Simulation summary

Q: What does DFT-PBEsol give for Heusler TiCu<sub>2</sub>Al?
A: The mean density of states in a window of roughly ±0.2 eV centred on E<sub>F</sub> is 0.423 states/eV per atom and the Fermi-surface average of v<sub>F</sub> is 4.976 10⁵ m/s.

Task: estimate the MS2 result for Ta<sub>2</sub>ZrTiSi<sub>4</sub> (Pm, No. 6) (fixed Hf<sub>2</sub>ZrTiSi<sub>4</sub> cell).
Answer: mean density of states in a window of roughly ±0.2 eV centred on E<sub>F</sub> 0.510 states/eV per atom